Computed values

- In-Ga-Zn oxide (amorphous, 1:1:4 metal atomic ratio), O atom (bonded to 4 Zn; 3.05 Å from the defect) at an O vacancy holding one H (charge +1; as H on metal; the missing O was bonded to 1 Ga and 2 Zn; nearest metals Zn at 1.9 Å, Ga at 1.9 Å, Zn at 2.3 Å, Zn at 3.5 Å and In at 3.6 Å): r2SCAN meta-GGA (remark: not checked against measurements; a learned potential made the glass; without the cell's charged background, about 0.2 eV higher per unit of positive charge; with the core hole its sign may differ) initial-state O 1s core-level binding energy shift relative to the O average in the defect-free film 0.25 eV, initial-state O 1s core-level shift (CLS) from the same atom's binding energy in the pristine structure 0.24 eV
- amorphous InGaZnO4, O atom (bonded to 1 In, 1 Ga and 2 Zn; 3.91 Å from the defect) at interstitial H (charge -1; as a hydroxyl; nearest metals Ga at 2.4 Å, Ga at 2.5 Å, Ga at 2.7 Å, In at 2.8 Å and Ga at 2.9 Å): r2SCAN meta-GGA (remark: not checked against measurements; a learned potential made the glass; it may ionize in a larger cell; metals trap two of the electrons, and in HSE06 such forms are almost never as stable as charge +1; without the cell's charged background, about 0.2 eV higher per unit of positive charge; with the core hole its sign may differ) initial-state O 1s core-level binding energy shift relative to the O average in the defect-free film 0.20 eV, initial-state O 1s core-level shift (CLS) from the same atom's binding energy in the pristine structure 0.08 eV
- In-Ga-Zn oxide (amorphous, 3:1:2 metal atomic ratio), O atom (bonded to 1 In and 3 Zn; 2.69 Å from the defect) at interstitial H (charge -1; as H on metal; nearest metals In at 1.7 Å, Zn at 2.4 Å, Zn at 2.4 Å, Zn at 2.5 Å and In at 2.8 Å): r2SCAN meta-GGA (remark: not checked against measurements; a learned potential made the glass; usually not the lowest form at this charge; without the cell's charged background, about 0.2 eV higher per unit of positive charge; with the core hole its sign may differ) initial-state O 1s core-level binding energy shift relative to the O average in the defect-free film -0.19 eV, initial-state O 1s core-level shift (CLS) from the same atom's binding energy in the pristine structure -0.14 eV
- glassy Ga2O3, O atom (bonded to 3 Ga; 2.76 Å from the defect) at an O vacancy holding one H (charge +1; as H on metal; the missing O was bonded to 3 Ga; nearest metals Ga at 1.7 Å, Ga at 2.0 Å, Ga at 2.0 Å, Ga at 2.9 Å and Ga at 3.1 Å): r2SCAN meta-GGA (remark: not checked against measurements; a learned potential made the glass; without the cell's charged background, about 0.2 eV higher per unit of positive charge; with the core hole its sign may differ) initial-state O 1s core-level binding energy shift relative to the O average in the defect-free film -0.40 eV, initial-state O 1s core-level shift (CLS) from the same atom's binding energy in the pristine structure 0.12 eV
- In-Ga-Zn oxide (amorphous, 1:1:2 metal atomic ratio), O atom (bonded to 1 In, 1 Ga and 1 Zn; 2.86 Å from the defect) at interstitial H (charge +1; as a hydroxyl; nearest metals Ga at 2.5 Å, Zn at 2.6 Å, Zn at 2.6 Å, Ga at 2.7 Å and In at 2.7 Å): r2SCAN meta-GGA (remark: not checked against measurements; a learned potential made the glass; without the cell's charged background, about 0.2 eV higher per unit of positive charge; with the core hole its sign may differ) initial-state O 1s core-level binding energy shift relative to the O average in the defect-free film -0.12 eV, initial-state O 1s core-level shift (CLS) from the same atom's binding energy in the pristine structure 0.04 eV
- amorphous gallium zinc oxide with an atomic Ga:Zn ratio of 1:2, O atom (bonded to 4 Zn; to 3 Zn without the defect; 3.29 Å from the defect) at an O vacancy holding one H (charge -1; as H on metal; the missing O was bonded to 4 Zn; nearest metals Zn at 1.6 Å, Zn at 1.8 Å, Zn at 1.9 Å, Zn at 2.1 Å and Zn at 2.9 Å): r2SCAN meta-GGA (remark: not checked against measurements; a learned potential made the glass; it may ionize in a larger cell; metals trap two of the electrons, and in HSE06 such forms are almost never as stable as charge +1; without the cell's charged background, about 0.2 eV higher per unit of positive charge; with the core hole its sign may differ) initial-state O 1s core-level binding energy shift relative to the O average in the defect-free film -0.28 eV, initial-state O 1s core-level shift (CLS) from the same atom's binding energy in the pristine structure 0.50 eV
- amorphous indium gallium oxide with an atomic In:Ga ratio of 1:2, O atom (bonded to 2 In and 1 Ga; to 2 In and 2 Ga without the defect; 3.83 Å from the defect) at an O vacancy holding one H (charge +1; as H on metal; the missing O was bonded to 2 In and 1 Ga; nearest metals Ga at 1.9 Å, In at 2.2 Å, In at 2.4 Å, Ga at 3.0 Å and Ga at 3.4 Å): r2SCAN meta-GGA (remark: not checked against measurements; a learned potential made the glass; without the cell's charged background, about 0.2 eV higher per unit of positive charge; with the core hole its sign may differ) initial-state O 1s core-level binding energy shift relative to the O average in the defect-free film -0.35 eV, initial-state O 1s core-level shift (CLS) from the same atom's binding energy in the pristine structure 0.17 eV
- amorphous In-Ga-Zn oxide (In:Ga:Zn = 2:1:1), O atom (bonded to 3 In and 1 Ga; 2.86 Å from the defect) at an O vacancy (charge 0; the missing O was bonded to 1 In, 1 Ga and 1 Zn; nearest metals Ga at 1.5 Å, In at 1.9 Å, Zn at 2.5 Å, Ga at 3.4 Å and Zn at 3.5 Å): r2SCAN meta-GGA (remark: not checked against measurements; a learned potential made the glass; with the core hole its sign may differ) initial-state O 1s core-level binding energy shift relative to the O average in the defect-free film 0.30 eV, initial-state O 1s core-level shift (CLS) from the same atom's binding energy in the pristine structure -0.17 eV
- amorphous In-Ga oxide (In:Ga = 1:1), O atom (bonded to 2 In and 2 Ga; to 2 In and 1 Ga without the defect; 2.58 Å from the defect) at interstitial H (charge -1; as H on metal; nearest metals In at 1.9 Å, In at 2.0 Å, Ga at 2.6 Å, In at 2.9 Å and Ga at 3.4 Å): r2SCAN meta-GGA (remark: not checked against measurements; a learned potential made the glass; usually not the lowest form at this charge; includes a lasting rearrangement of the glass; without the cell's charged background, about 0.2 eV higher per unit of positive charge; with the core hole its sign may differ) initial-state O 1s core-level binding energy shift relative to the O average in the defect-free film 0.47 eV, initial-state O 1s core-level shift (CLS) from the same atom's binding energy in the pristine structure 0.33 eV
- amorphous In-Ga-Zn oxide (In:Ga:Zn = 3:1:1), O atom (bonded to 2 In, 1 Ga and 1 Zn; 3.92 Å from the defect) at interstitial H (charge +1; as a hydroxyl; nearest metals In at 2.6 Å, In at 2.6 Å, In at 3.0 Å, Ga at 3.2 Å and In at 3.8 Å): r2SCAN meta-GGA (remark: not checked against measurements; a learned potential made the glass; without the cell's charged background, about 0.2 eV higher per unit of positive charge; with the core hole its sign may differ) initial-state O 1s core-level binding energy shift relative to the O average in the defect-free film 0.19 eV, initial-state O 1s core-level shift (CLS) from the same atom's binding energy in the pristine structure 0.02 eV
- amorphous In-Zn oxide (In:Zn = 1:1), O atom (neighbours Zn at 2.00 Å (which has 4 O), Zn at 2.01 Å (4 O), In at 2.09 Å (5 O), In at 2.25 Å (6 O)), defect-free, quenched sample 4: r2SCAN meta-GGA (remark: not checked against measurements; a learned potential made the glass) initial-state O 1s core-level binding energy shift relative to the O average in the defect-free film 0.04 eV
- In-Ga-Zn oxide (amorphous, 10:1:1 metal atomic ratio), O atom (neighbours In at 2.15 Å (which has 3 O), In at 2.17 Å (5 O), In at 2.19 Å (5 O), In at 2.37 Å (6 O); 2.45 Å from the defect) at an O vacancy (charge 0; the missing O was bonded to 3 In; nearest metals In at 1.5 Å, In at 1.9 Å, In at 2.6 Å, In at 3.0 Å and In at 3.5 Å): r2SCAN meta-GGA (remark: not checked against measurements; a learned potential made the glass; with the core hole its sign may differ) initial-state O 1s core-level binding energy shift relative to the O average in the defect-free film 0.40 eV, initial-state O 1s core-level shift (CLS) from the same atom's binding energy in the pristine structure 0.41 eV
- In-Ga-Zn oxide (amorphous, 2:1:2 metal atomic ratio), O atom (bonded to 1 In, 1 Ga and 1 Zn; 2.21 Å from the defect) at an O vacancy holding one H (charge +1; as H on metal; the missing O was bonded to 2 Ga and 1 Zn; nearest metals Ga at 1.8 Å, Zn at 2.1 Å, Ga at 2.3 Å, Zn at 2.9 Å and In at 3.2 Å): r2SCAN meta-GGA (remark: not checked against measurements; a learned potential made the glass; without the cell's charged background, about 0.2 eV higher per unit of positive charge; with the core hole its sign may differ) initial-state O 1s core-level binding energy shift relative to the O average in the defect-free film -0.11 eV, initial-state O 1s core-level shift (CLS) from the same atom's binding energy in the pristine structure -0.07 eV
- In-Ga-Zn oxide (amorphous, 5:1:6 metal atomic ratio), O atom (bonded to 2 In and 2 Zn; 3.24 Å from the defect) at an O vacancy holding one H (charge +1; as H on metal; the missing O was bonded to 2 In and 2 Zn; nearest metals Zn at 1.9 Å, In at 2.0 Å, In at 2.2 Å, Zn at 2.4 Å and Zn at 3.0 Å): r2SCAN meta-GGA (remark: not checked against measurements; a learned potential made the glass; without the cell's charged background, about 0.2 eV higher per unit of positive charge; with the core hole its sign may differ) initial-state O 1s core-level binding energy shift relative to the O average in the defect-free film -0.28 eV, initial-state O 1s core-level shift (CLS) from the same atom's binding energy in the pristine structure -0.02 eV
- In-Ga-Zn oxide (amorphous, 2:2:1 metal atomic ratio), O atom (bonded to 2 In and 1 Ga; 3.04 Å from the defect) at interstitial H (charge -1; as H on metal; nearest metals In at 2.0 Å, Ga at 2.1 Å, In at 2.2 Å, Ga at 2.6 Å and Ga at 3.0 Å): r2SCAN meta-GGA (remark: not checked against measurements; a learned potential made the glass; usually not the lowest form at this charge; without the cell's charged background, about 0.2 eV higher per unit of positive charge; with the core hole its sign may differ) initial-state O 1s core-level binding energy shift relative to the O average in the defect-free film -0.25 eV, initial-state O 1s core-level shift (CLS) from the same atom's binding energy in the pristine structure -0.11 eV
- glassy In2O3, O atom (bonded to 3 In; 3.31 Å from the defect) at interstitial H (charge +1; as a hydroxyl; nearest metals In at 2.7 Å, In at 2.7 Å, In at 2.7 Å, In at 2.8 Å and In at 2.9 Å): r2SCAN meta-GGA (remark: not checked against measurements; a learned potential made the glass; without the cell's charged background, about 0.2 eV higher per unit of positive charge; with the core hole its sign may differ) initial-state O 1s core-level binding energy shift relative to the O average in the defect-free film -0.32 eV, initial-state O 1s core-level shift (CLS) from the same atom's binding energy in the pristine structure 0.10 eV
- In-Ga-Zn oxide (amorphous, 1:3:2 metal atomic ratio), O atom (bonded to 2 Ga and 2 Zn; 3.49 Å from the defect) at an O vacancy (charge +2; the missing O was bonded to 2 In and 1 Zn; nearest metals In at 2.2 Å, In at 2.5 Å, Zn at 2.7 Å, Ga at 3.4 Å and Ga at 3.5 Å): r2SCAN meta-GGA (remark: not checked against measurements; a learned potential made the glass; includes a lasting rearrangement of the glass; without the cell's charged background, about 0.2 eV higher per unit of positive charge; with the core hole its sign may differ) initial-state O 1s core-level binding energy shift relative to the O average in the defect-free film 0.44 eV, initial-state O 1s core-level shift (CLS) from the same atom's binding energy in the pristine structure 0.31 eV
- In-Ga-Zn oxide (amorphous, 4:2:3 metal atomic ratio), O atom (bonded to 1 In, 1 Ga and 1 Zn; 2.89 Å from the defect) at interstitial H (charge +1; as a hydroxyl; nearest metals Zn at 2.3 Å, Zn at 2.4 Å, Zn at 2.8 Å, In at 2.9 Å and Zn at 2.9 Å): r2SCAN meta-GGA (remark: not checked against measurements; a learned potential made the glass; without the cell's charged background, about 0.2 eV higher per unit of positive charge; with the core hole its sign may differ) initial-state O 1s core-level binding energy shift relative to the O average in the defect-free film -0.12 eV, initial-state O 1s core-level shift (CLS) from the same atom's binding energy in the pristine structure -0.17 eV
- In-Ga-Zn oxide (amorphous, 2:1:3 metal atomic ratio), O atom (neighbours Zn at 1.90 Å (which has 4 O), Zn at 1.92 Å (5 O), In at 2.17 Å (6 O), Zn at 2.50 Å (5 O)), melt-quench model no. 1, without defects: r2SCAN meta-GGA (remark: not checked against measurements; a learned potential made the glass) initial-state O 1s core-level binding energy shift relative to the O average in the defect-free film -1.02 eV
- In-Ga-Zn oxide (amorphous, 4:1:1 metal atomic ratio), O atom (bonded to 2 In and 1 Ga; 3.97 Å from the defect) at interstitial H (charge -1; as a hydroxyl; nearest metals Zn at 2.5 Å, In at 2.8 Å, In at 2.8 Å, Ga at 3.0 Å and Ga at 3.1 Å): r2SCAN meta-GGA (remark: not checked against measurements; a learned potential made the glass; it may ionize in a larger cell; metals trap two of the electrons, and in HSE06 such forms are almost never as stable as charge +1; without the cell's charged background, about 0.2 eV higher per unit of positive charge; with the core hole its sign may differ) initial-state O 1s core-level binding energy shift relative to the O average in the defect-free film 0.34 eV, initial-state O 1s core-level shift (CLS) from the same atom's binding energy in the pristine structure -0.07 eV
- amorphous indium zinc oxide with an atomic In:Zn ratio of 1:3, O atom (neighbours Zn at 2.01 Å (which has 3 O), Zn at 2.07 Å (4 O), Zn at 2.15 Å (4 O), In at 2.16 Å (5 O); 1.75 Å from the defect) at an O vacancy holding one H (charge +1; as H on metal; the missing O was bonded to 1 In and 3 Zn; nearest metals Zn at 1.7 Å, In at 2.1 Å, Zn at 2.2 Å, Zn at 2.5 Å and Zn at 3.1 Å): r2SCAN meta-GGA (remark: not checked against measurements; a learned potential made the glass; without the cell's charged background, about 0.2 eV higher per unit of positive charge; with the core hole its sign may differ) initial-state O 1s core-level binding energy shift relative to the O average in the defect-free film 0.51 eV, initial-state O 1s core-level shift (CLS) from the same atom's binding energy in the pristine structure 0.57 eV
- amorphous In-Ga oxide (In:Ga = 2:1), O atom (neighbours Ga at 1.87 Å (which has 4 O), Ga at 1.88 Å (4 O), In at 2.15 Å (5 O); 1.97 Å from the defect) at an O vacancy (charge 0; the missing O was bonded to 3 In and 1 Ga; nearest metals In at 1.7 Å, In at 2.0 Å, Ga at 2.2 Å, In at 2.7 Å and Ga at 3.3 Å): r2SCAN meta-GGA (remark: not checked against measurements; a learned potential made the glass; includes a lasting rearrangement of the glass; with the core hole its sign may differ) initial-state O 1s core-level binding energy shift relative to the O average in the defect-free film 0.85 eV, initial-state O 1s core-level shift (CLS) from the same atom's binding energy in the pristine structure 1.06 eV
- amorphous In-Zn oxide (In:Zn = 5:1), O atom (bonded to 4 In; 2.85 Å from the defect) at interstitial H (charge -1; as a hydroxyl; nearest metals In at 2.4 Å, In at 2.6 Å, In at 2.6 Å, In at 2.9 Å and In at 3.0 Å): r2SCAN meta-GGA (remark: not checked against measurements; a learned potential made the glass; it may ionize in a larger cell; metals trap two of the electrons, and in HSE06 such forms are almost never as stable as charge +1; includes a lasting rearrangement of the glass; without the cell's charged background, about 0.2 eV higher per unit of positive charge; with the core hole its sign may differ) initial-state O 1s core-level binding energy shift relative to the O average in the defect-free film 0.40 eV, initial-state O 1s core-level shift (CLS) from the same atom's binding energy in the pristine structure 0.45 eV